Ag6ZnF8 (R-3) / HSE / calculated E_gap: 2.21 eV